Simulation summary

When unstrained LiCl (NaCl structure, Fm-3m) is measured, the band gap is 9.4 eV. Within PBEsol, rock-salt LiCl (-1% biaxial strain in the (001) plane) is found to have a calculated band-gap energy of 6.40 eV.
Within PBE, Ga3PNSb in Imm2 is found to have a formation energy per atom of -0.03 eV per atom.